[SevenNet-0 (machine-learned potential)] Ga₂Na₂Se₃Te (space group #5): enthalpy of formation = -0.79 eV/atom